Calculated properties

* (101) AuCuIn₄ surface (P4/mmm), d_slab = 14.8 Å: HSE06 average DOS within approximately ±0.2 eV of the Fermi level 0.341 states/eV per atom
* (101̄0) Ti₃Cu₄Ge₂ surface (P6̄2m), d_slab = 5.3 Å: PBEsol average DOS within approximately ±0.2 eV of the Fermi level 0.977 states/eV per atom
* SrPdSb, film with its surfaces parallel to the (112̄0) planes, ca. 9 Å thick, in the ordered crystal's own setting, outermost Sb sites occupied by P: BLYP average DOS within approximately ±0.2 eV of the Fermi level 0.774 states/eV per atom
* (001) TaPt₂ surface (I4/mmm), d_slab = 12.6 Å: r2SCAN average DOS within approximately ±0.2 eV of the Fermi level 0.520 states/eV per atom
* TiFeCoSn (F-43m), (110) surface, 6.3 Å film: r2SCAN (remark: doubtful) average DOS within approximately ±0.2 eV of the Fermi level 0.660 states/eV per atom, near-E_F spin polarization -23.72 %, largest on-site spin moment 2.912 Bohr magnetons
* ZrAg4, (110) film, about 14 Å thick ({210} on the underlying cubic axes), with Cu for the outermost Ag: r2SCAN average DOS within approximately ±0.2 eV of the Fermi level 0.440 states/eV per atom
* (112̄0) SrLaCu₂As₂ surface (P3̄m1), d_slab = 6.2 Å: r2SCAN average DOS within approximately ±0.2 eV of the Fermi level 0.445 states/eV per atom
* Au₅Ag₆Ga, film with its surfaces parallel to the (001) planes, ~12 Å slab cut parallel to {110} of the tetragonal parent structure, with In occupying the outermost Ag sites: BEEF-vdW (remark: doubtful) average DOS within approximately ±0.2 eV of the Fermi level 0.365 states/eV per atom
* (110) Co₃Zn surface (P4/mmm), d_slab = 3.6 Å: SOGGA average DOS within approximately ±0.2 eV of the Fermi level 1.293 states/eV per atom, largest on-site spin moment 1.717 Bohr magnetons
* (110) Ti₂RuNi₂Al₅ surface (P4/mmm), d_slab = 8.2 Å: PBEsol average DOS within approximately ±0.2 eV of the Fermi level 0.648 states/eV per atom
* ScNiSn (F4̄3m): mBEEF average DOS within approximately ±0.2 eV of the Fermi level 0.973 states/eV per atom, ⟨v_F⟩ 3.145 10⁵ m/s
* TiNiAl₂, film with its surfaces parallel to the (001) planes, ca. 12 Å thick, in the ordered crystal's own setting, outermost Al sites occupied by Ag: LDA average DOS within approximately ±0.2 eV of the Fermi level 0.620 states/eV per atom
* MoCo₂, film with its surfaces parallel to the (001) planes, approximately 8 Å in thickness, {0001}-oriented in the parent hexagonal frame, ruthenium in place of the outermost cobalt: HISS average DOS within approximately ±0.2 eV of the Fermi level 0.546 states/eV per atom
* (100) Sr₂PtZn surface (P2₁/m), d_slab = 11.5 Å: r2SCAN (remark: doubtful) average DOS within approximately ±0.2 eV of the Fermi level 0.439 states/eV per atom
* V2Sn (I4/mmm), (110) surface, 9.1 Å film: HSE06 average DOS within approximately ±0.2 eV of the Fermi level 0.547 states/eV per atom
* (001) TiVGe surface (I4/mmm), d_slab = 20.8 Å: HSE06 average DOS within approximately ±0.2 eV of the Fermi level 0.388 states/eV per atom
* (100) HfMn₄As₂ surface (P4₂/mnm), d_slab = 10.4 Å: r2SCAN average DOS within approximately ±0.2 eV of the Fermi level 0.803 states/eV per atom, near-E_F spin polarization 0.31 %, largest on-site spin moment 3.710 Bohr magnetons
* FeNi4, (100) film, about 7 Å thick ({211} on the underlying cubic axes): LDA average DOS within approximately ±0.2 eV of the Fermi level 1.417 states/eV per atom, near-E_F spin polarization -75.05 %, largest on-site spin moment 2.670 Bohr magnetons
* (001) Ti₅Mo surface (P1̄), d_slab = 13.2 Å: HSE06 average DOS within approximately ±0.2 eV of the Fermi level 0.844 states/eV per atom
* (010) Y₆AsSb₅ surface (C2/m), d_slab = 12.8 Å: HSE06 average DOS within approximately ±0.2 eV of the Fermi level 0.163 states/eV per atom
* Ru2Al3 (I4/mmm), (110) surface, 8.7 Å film: HSE06 average DOS within approximately ±0.2 eV of the Fermi level 0.264 states/eV per atom
* La3Sb2S (P-3m1), (10-10) surface, 15.3 Å film: PBEsol average DOS within approximately ±0.2 eV of the Fermi level 0.453 states/eV per atom
* NiAlP (F4̄3m): TASK average DOS within approximately ±0.2 eV of the Fermi level 0.092 states/eV per atom
* Pu₂Pt₂In (P4/mbm): r2SCAN (remark: not the ground state) average DOS within approximately ±0.2 eV of the Fermi level 1.129 states/eV per atom, near-E_F spin polarization 51.57 %, largest on-site spin moment 5.010 Bohr magnetons
* TiCu2, (10-10) film, about 7 Å thick, with Ir for the outermost Cu: MS1 average DOS within approximately ±0.2 eV of the Fermi level 0.819 states/eV per atom
* (110) Mg₂Zn₃Ga₄ surface (Fmmm), d_slab = 8.8 Å: HSE06 (remark: doubtful: the cells may differ in a second way, such as a distortion that only some of them made, so their differences needn't come from the stated change) average DOS within approximately ±0.2 eV of the Fermi level 0.266 states/eV per atom
* dizirconium silicide (Zr₂Si) (I4/mmm): r2SCAN average DOS within approximately ±0.2 eV of the Fermi level 0.571 states/eV per atom
* ScInAl, film with its surfaces parallel to the (112̄0) planes, ≈14 Å thick, Al → Mg substitution at the outermost Al sites: HSE06 average DOS within approximately ±0.2 eV of the Fermi level 0.400 states/eV per atom
* (001) WCr surface (Imma), d_slab = 8.5 Å: HSE06 average DOS within approximately ±0.2 eV of the Fermi level 0.612 states/eV per atom
* ytterbium trialuminide (YbAl₃), film with its surfaces parallel to the (311) planes, ca. 8 Å thick: MS-PBEl average DOS within approximately ±0.2 eV of the Fermi level 0.445 states/eV per atom
* (010) Rh₂AsBi surface (P2₁/c), d_slab = 9.8 Å: r2SCAN average DOS within approximately ±0.2 eV of the Fermi level 0.365 states/eV per atom
* Hf₂FeCu (Fm3̄m): r2SCAN average DOS within approximately ±0.2 eV of the Fermi level 0.656 states/eV per atom, ⟨v_F⟩ 3.933 10⁵ m/s, near-E_F spin polarization -5.55 %, largest on-site spin moment 1.506 Bohr magnetons